[PBEsol] fluorite-type americium(IV) oxide, N replacing O, 1 in 16: lattice parameter along the a axis = 5.319 angstrom, mean dopant-site bond length (CN = 4) = 2.280 angstrom, relative change in volume per atom = -0.473 %